| crystal | case | theory | remark | isotropic part of the ⁸⁹Y hyperfine tensor [MHz] | ⁸⁹Y dipolar hyperfine coupling constant T (A∥ = A_iso + 2T) [MHz] |
|---|---|---|---|---|---|
| C-type yttrium oxide | N atom occupying an O lattice site, charge +3, spin 1, about C1 symmetry, nucleus: Y with 5 O at 2.12 to 2.28 Å and 1 N at 2.68 Å, 2.68 Å from the atom with the most spin | DD-PBE0 on HSE06 geometries | this charge is never the stable one; the isotropic part lacks core polarization | -1.91 | -1.09 |